Calculations on tetragonal Y2InSn (space group P4/mmm) with r2SCAN yield a principal component of the electric field gradient at the tin site of -16.8 ×10²¹ V/m² and a quadrupole asymmetry parameter for tin of 0.00.